DFT results

LAK on r2SCAN geometries run on 4H-SiC (P63mc) with Sn on 0.781% of the Si sites (3.8×10²⁰ cm⁻³), periodic array of neutral dopants, site beside 4 C (hexagonal), at the undoped r2SCAN lattice, site symmetry 3m, no spin-orbit coupling (remark: not checked against measurements; another form is close in energy, and other methods may prefer it) finished: shift of the valence band edge on doping (aligned at the host's cores) = 0.005 eV, spectral weight kept by the valence band edge = 98 %, share of the valence band edge on Sn = 1.1 %, shift of the conduction band edge on doping (aligned at the host's cores) = 0.001 eV, spectral weight kept by the conduction band edge = 99 %, share of the conduction band edge on Sn = 0.8 %
DFT (r2SCAN) run on zinc-blende InP, B_{In} center, charge 0, Td symmetry, local vibrational mode: the highest of 2, 3-fold degenerate finished: isotope shift of the harmonic wavenumber (¹⁰B in place of ¹¹B at the defect's B) = 20.2 cm-1
DFT (r2SCAN) run on Ta vacancy on the Si/Ta-terminated (101) surface of CuAl2-type Ta2Si, without reconstruction, thermodynamically most stable termination (remark: not checked against measurements; uses lower magnetic states in which it wasn't relaxed; this ideal face wouldn't be stable in equilibrium) finished: effective formation energy (against the bulk, stoichiometric crystal at 300 °C) = 0.10 eV
HSE06 ΔSCF on r2SCAN+rVV10 geometries run on surface-fluorinated (-111)-oriented monoclinic HfO2 (fluorine areal density 18.3 nm⁻²), surface Hf atom (bonded to 5 F and 4 O; 2.1 Å below the surface's top heavy atom; one of 3 alike) (remark: its lab check passed, but had no case like this; the surface is metastable, as it has a lower form; its calibration, in a metal, may not carry over; less sure for a transition metal in a compound) finished: core-level Hf 4f7/2 binding energy (from the vacuum level, calibrated to one measured line) = 25.30 eV
r2SCAN+rVV10 run on C2H2 bound to hydroxylated monoclinic ZrO2(-111), areal density of bridging OH 4.5/nm², molecular adsorption, coverage 0.75 nm⁻² (remark: a bond of the surface opens) finished: deformation energy of the surface = 2.06 eV, deformation energy of the adsorbate = 2.65 eV, interaction energy of the deformed adsorbate and surface = -5.36 eV, nonlocal dispersion term of the adsorption energy = -0.19 eV, zero-point energy change on adsorption = 0.14 eV, highest harmonic wavenumber of the adsorbate = 3128 cm-1
optB88-vdW//rev-vdW-DF2 run on the reaction CH2N* → HCN* + H* on Si-terminated hexagonal MoSi2(10-11) (remark: not checked against measurements) finished: reaction energy (each species adsorbed separately) = -0.16 eV
ωB97M-V//r2SCAN+rVV10 run on a-Ta2O5 with a surface OH coverage of 4.7 per nm², reaction O-H* + Ru(EtCp)2 → O-Ru(EtCp)* + EtCpH (Ru(EtCp)2 = bis(ethylcyclopentadienyl)ruthenium) at a full inhibitor layer of ethanol (bound by EtOH + OH* → C2H5O* + H2O; 4.7 per nm²), less one molecule per cell,, A = 1.27 nm² per cell (remark: not checked against measurements; from a constrained structure, not a true saddle; one patch of a glass that a learned potential made; the slab has a lower form) finished: transition-state energy (relative to the separated reactants) = 0.93 eV, activation barrier (from the adsorbed state) = 1.92 eV, shift of the transition-state energy by the inhibitor (inhibited less uninhibited surface, each at its best site) = 0.69 eV
transition-state theory with Eckart tunneling on r2SCAN-D4//ωB97X-D3(BJ) run on gas-phase silylation WH2Cp2 + Si2H6 → WH(SiH3)Cp2 + SiH4 (remark: not checked against measurements; a lower saddle may exist) finished: log10 of the rate constant in cm³ molecule⁻¹ s⁻¹ (100 °C, high-pressure limit) = -38.4, log10 of the rate constant in cm³ molecule⁻¹ s⁻¹ (200 °C, high-pressure limit) = -33.3, log10 of the rate constant in cm³ molecule⁻¹ s⁻¹ (300 °C, high-pressure limit) = -30.0, log10 of the rate constant in cm³ molecule⁻¹ s⁻¹ (400 °C, high-pressure limit) = -27.6
DD-RSH-CAM run on B-Nb2O5, F_{O} center, site 8f (2 × Nb, mean bond length 1.94 Å) (remark: a further charge may be stable; this method missed its lab check) finished: highest stable charge = 1 e, lowest stable charge = 0.00 e
RPBE on rescaled rev-vdW-DF2 geometries run on NiSi(111) slab with one F atom substituted at the Ni site 0.5 Å below its Ni/Si-terminated surface, lattice constants ordered b < a < c, fluorine displaced from the site upon relaxation (remark: the same calculation in rev-vdW-DF2 missed its lab check on pure metals; a host atom moved far off its site; metastable, as the impurity lies lower away from the site) finished: substitution energy (F taken from gaseous HF minus ½ H2, Ni returned to ferromagnetic solid Ni) = 0.37 eV, segregation energy (from the like site 4.0 Å deep, negative if this site is favored) = -3.09 eV
harmonic transition-state theory on rev-vdW-DF2 run on decomposition of surface-bound CH2ICHO to surface-bound CH2ICH and oxygen adatom on Ru(0001) (remark: this method missed its lab check on barriers; further bonds break past the saddle) finished: log10 of the forward rate constant in s⁻¹ (200 °C) = -2.6, log10 of the forward rate constant in s⁻¹ (300 °C) = 0.2, log10 of the forward rate constant in s⁻¹ (400 °C) = 2.2, log10 of the backward rate constant in s⁻¹ (300 °C, per site at unit coverages) = -8.9, log10 of the reaction probability per collision from the gas (300 °C) = -0.1
transition-state theory on optB88-vdW//r2SCAN+rVV10 run on dried amorphous SiO2, with strained, exposed Si and 1.4 free OH per nm², reaction B2H6 → B2H5* + H* (in which further bonds part too, opening one of the surface's Si-O bonds), 1.45 nm² cell, gas at 10 Pa (remark: r2SCAN+rVV10 missed its lab check on sticking probabilities; one patch of a glass that a learned potential made; other bonds change too; the slab has a lower form) finished: log10 of the reverse rate constant in s⁻¹ (250 °C) = -3.1
r2SCAN with semicore states run on amorphous InGaZnO4 of low density (4.75 g/cm³), O atom (bonded to 1 In and 2 Ga at 1.85 to 2.16 Å), defect-free, quenched sample 3 (remark: such values missed their lab check; a learned potential made the glass) finished: quadrupole coupling C_Q of ¹⁷O = 4.96 MHz
r2SCAN-D4//ωB97X-D3(BJ) run on gas-phase dissociative electron attachment e⁻ + CF3CH2CHF2 → CHF2CH2⁻ (as loosely held pieces) + CF3, parent molecule: 1,1,1,3,3-pentafluoropropane (remark: not checked against measurements) finished: thermochemical threshold energy at 0 K = 2.22 eV
r2SCAN on HSE06 geometries run on diamond cubic Si (Fd-3m), Al on Si's site next to N on Si's site, charge -1, spin 1/2, about Cs symmetry finished: net spin on all the Al atoms = 0.01 electrons, net spin on all the N atoms = 0.08 electrons, net spin on all the Si atoms = 0.91 electrons
RPBE//rev-vdW-DF2 run on Me-amd adsorbed on Al/Ni-terminated NiAl(110) precovered with 5.3 Al(CH3) per nm², 0.94 nm² cell, Me-amd: N,N'-dimethylacetamidinate (remark: the same calculation in rev-vdW-DF2 missed its lab check on clean surfaces; an adsorbed state may be short-lived) finished: formation energy (against CH4(g), NH3(g) and H2(g)) = 7.11 eV, change in adsorption energy from the clean surface (positive if weaker) = 2.05 eV
HSE06-D3//r2SCAN+rVV10 run on butane adsorbed on hydroxylated α-Al2O3(0001), with 15.3 bridging OH per nm², molecular adsorption, coverage 0.73 nm⁻² (remark: not checked against measurements) finished: adsorption energy (negative if bound) = -0.46 eV
ωB97M-V//PBE0-D3(BJ) run on the gas-phase reaction Al(EtCp)Cl2 → Al(CH3)Cl2 + cyclo[C(CH2)CHCHCHCH] (remark: not checked against measurements) finished: reaction enthalpy at 298 K = 161.4 kJ/mol
ωB97M-V//ωB97X-D3(BJ) run on gaseous TiI, name: titanium monoiodide finished: Ti 4s share of the orbital emptied by vertical ionization = 66 %, Ti 3d share of the orbital emptied by vertical ionization = 29 %, share of the orbital emptied by vertical ionization that lies outside the free atoms' occupied shells = 5 %, root-mean-square radius of the orbital emptied by vertical ionization = 1.8 Å
PBE0-D3(BJ)//ωB97X-D3(BJ) run on the gas-phase dissociative ionization e⁻ + B(CH2tBu)Cl2 → BCl2 + CH2tBu⁺ (rearranged) + 2 e⁻ (remark: not checked against measurements) finished: thermochemical threshold energy at 0 K = 10.67 eV
rev-vdW-DF2//r2SCAN+rVV10 run on clean GaAs(001)-c(4×4)β, neutral P atom on As's site, 1.28 nm² cell (remark: r2SCAN+rVV10 missed its lab check) finished: segregation energy from the eighth atomic layer to the top atomic layer (negative if favourable) = 0.41 eV, segregation energy from the eighth atomic layer to the second atomic layer (a fourfold site next to two anions) (negative if favourable) = 0.11 eV, segregation energy from the eighth atomic layer to the second atomic layer (a threefold site next to one anion) (negative if favourable) = 0.27 eV, segregation energy from the eighth atomic layer to the fourth atomic layer (negative if favourable) = -0.09 eV, segregation energy from the eighth atomic layer to the sixth atomic layer (negative if favourable) = 0.01 eV
DFT (r2SCAN) run on C at the Σ5 (001) twist grain boundary in bcc Mo, area per solute atom of 0.99 nm² (remark: not checked against measurements) finished: free-surface segregation energy from an interstitial site in bulk Mo (negative if bound) (solute at its most stable site on either fracture surface) = -2.77 eV
r2SCAN with semicore states run on amorphous Ga2O3, Ga atom (bonded to 6 O at 1.90 to 2.10 Å), defect-free, quenched sample 3 (remark: such values missed their lab check; a learned potential made the glass) finished: quadrupole coupling C_Q of ⁷¹Ga = -14.8 MHz
a mean-field microkinetic model on optB88-vdW//rev-vdW-DF2 (worse than guessing on published processes) run on thermal ALD of NbSi2 on Si-terminated NbSi2(10-12) from NbCp(CO)4, then SiHCl3, then H2, doses: 10 Pa for 2 s then 100 Pa for 10 s then 100 Pa for 10 s, with 5 s purges (remark: this model missed its lab check; the model has no sink for the precursor's carbon, so any that stays limits growth; saturation is unsure, as dense layers rebuild the surface; no growth of NbSi2, with solid NbC favoured; that may be false, as this functional puts deposition too far uphill) finished: net Nb growth per cycle (200 °C) = -0.0092 atoms/nm², net Si growth per cycle (200 °C) = -0.021 atoms/nm²
transition-state theory on r2SCAN+rVV10 run on clean (110) surface of tungsten, reaction WCl5 → WCl4* + Cl* at a full inhibitor layer of (dimethylamino)trimethylsilane (bound by SiMe3(NMe2) → SiC5H14N* + ½ H2; 2.0 per nm²), less one molecule per cell,, 1.48 nm² supercell, gas pressure 10 Pa (remark: not checked against measurements; from a constrained structure, not a true saddle; with estimated vibrations) finished: Arrhenius activation energy of the reaction from the adsorbed state (400 °C) = 0.19 eV, log10 of the prefactor of the reaction from the adsorbed state in s⁻¹ (400 °C) = 13.2, log10 of the rate constant of the reaction from the adsorbed state in s⁻¹ (400 °C) = 11.8, log10 of the forward rate per site in s⁻¹, ignoring the reverse reaction (400 °C) = 4.0
r2SCAN with HSE06 band edges run on anatase TiO2 (I41/amd), interstitial P, in the growth that favours it most, with chemical potentials relative to the elements of 0 eV for P (remark: a lower state may be missing; an unsure finite-size correction; not checked against measurements) finished: formation energy with Fermi level at valence band top (charge +5) = -15.02 eV, formation energy with Fermi level in mid gap = -5.94 eV
r2SCAN+rVV10 run on a free-standing (110) film of 8 cation layers cut from rutile (P42/mnm) SnO2, bare (remark: the same calculation in HSE06 missed its lab check; the k-mesh can miss a band edge) finished: ionisation energy (from the bulk band edge, mean of both faces) = 8.28 eV
collision-limit rate theory on ωB97M-V//ωB97X-D3(BJ) run on gas-phase protolysis Ir(acac)(cod) + CH3OH → Ir(CH3O)(cod) + Hacac, Hacac: acetylacetone (enol), acac: acetylacetonate, cod: 1,5-cyclooctadiene (remark: this method missed its lab check on rates; no saddle was found, and the real rate may be far lower) finished: log10 of an upper bound on the rate constant in cm³ molecule⁻¹ s⁻¹ (100 °C, high-pressure limit) = -29.1, log10 of an upper bound on the rate constant in cm³ molecule⁻¹ s⁻¹ (200 °C, high-pressure limit) = -24.5, log10 of an upper bound on the rate constant in cm³ molecule⁻¹ s⁻¹ (300 °C, high-pressure limit) = -21.6, log10 of an upper bound on the rate constant in cm³ molecule⁻¹ s⁻¹ (400 °C, high-pressure limit) = -19.4
r2SCAN+rVV10//rev-vdW-DF2 run on CH2C(O)CHCC surface species on ScSi(010) with Sc and Si in the topmost layer (axis lengths c < a < b) (remark: the same calculation in rev-vdW-DF2 missed its lab check) finished: formation energy (against CH4(g), H2O(g) and H2(g)) = 5.79 eV
rev-vdW-DF2 run on loss of one H atom from adsorbed CH3OH to the surface, forming CH2OH* and H*, on Si-terminated Mo5Si3(110) finished: C-H distance in the transition state (breaking bond) = 1.55 Å, magnitude of the transition state's imaginary frequency (rigid slab) = 908 cm-1, net Bader charge on the adsorbate in the transition state = -0.33 e, zero-point correction to the forward barrier = -0.16 eV
harmonic transition-state theory on optB88-vdW//rev-vdW-DF2 run on reaction TiCpCl3* + H* → TiCl3* + CpH* on Si-terminated TiSi(210) (axes b < c < a) (remark: the same calculation in rev-vdW-DF2 missed its lab check on barriers; the saddle is only one stage's, and another may be higher; a lower path, on which other bonds change too, may exist; a much lower path may exist; DFT didn't follow the whole path) finished: log10 of the forward rate constant in s⁻¹ (200 °C, per site at unit coverages) = -0.9, log10 of the forward rate constant in s⁻¹ (300 °C, per site at unit coverages) = 1.5, log10 of the forward rate constant in s⁻¹ (400 °C, per site at unit coverages) = 3.3, log10 of the backward rate constant in s⁻¹ (300 °C, per site at unit coverages) = 6.0
hybrid DFT (HSE06) run on As dangling bond (backed by one Al, one Ga and one In) with added F near the interface of Al2O3 on As-terminated In0.5Ga0.5As(001), in In0.5Ga0.5As, 0.8 Å from the lower As-terminated In0.5Ga0.5As(001)/Al2O3 interface (no. 2) (remark: one site in one model; the carrier is trapped on other atoms nearby; the site was built around H, so may be tight; a lower structure may be missing; a nearby site is lower; a lower state of another sort isn't counted; not checked against measurements) finished: binding energy (positive if bound) relative to a free F atom (charge 0 before and after) = 3.56 eV